| Formula | Symmetry | System | Functional | Remark | Result |
|---|---|---|---|---|---|
| monoclinic HfO2 | - | Ti substitutional on Hf next to a Ca substitutional on Hf (Ti_Hf–Ca_Hf), lowest formation energy configuration for each q | HSE | the pair may not be bound; the supercell may bias an open shell's anisotropy; not checked against measurements | change in formation energy per unit tensile biaxial strain in the (001) plane for charge state -3 with the Fermi level at the valence band maximum -228 meV/%; linear coefficient of E_f(ε) for uniaxial stress in the [100] direction, ε > 0 in tension, charge state -3, ε_F at the VBM -160 meV/% |
| MgO | Fm-3m | B on Mg's site next to Na on Mg's site, in its lowest form at each charge | HSE | the supercell may bias an open shell's anisotropy; not checked against measurements | (dE_f/dε_∥)_min over orientations, (001) biaxial strain, tension positive, q = -1, E_F = E_VBM -104 meV/%; upper bound over defect orientations of the formation energy change per unit tensile biaxial strain in the (001) plane, charge -1, Fermi level at VBM -97 meV/%; minimum ∂E_form/∂ε over orientations, uniaxial tension along [110] with lateral relaxation, charge state -1, Fermi level at E_v -89 meV/%; max. dE_f/dε over orientations (uniaxial stress ∥ [110], tensile ε > 0, q = -1, E_F = E_VBM) -3 meV/% |